[Cu(C$_5$H$_{10}$NO$_2$S)(H$_2$O)$_3$]+ in aqueous media, octahedral, doublet, ligand bound by 1 amine N, 1 carboxyl O and 1 thioether S; ligand, in any protonation state: L-methioninate by B3LYP-D4/C-PCM with 12 explicit outer waters -> average distance from copper to the coordinated carboxyl oxygen 1.987 angstrom, mean Cu–N_amine distance 2.005 angstrom, mean bond length from Cu to the ligand's thioether S 2.823 Å, mean bond length ⟨Cu–O$_w$⟩ 2.170 angstrom, hydrogen-bond number N$_{HB}$ (donor: solute, acceptor: outer waters) 6, number of H-bonds accepted by the solute from the outer waters 5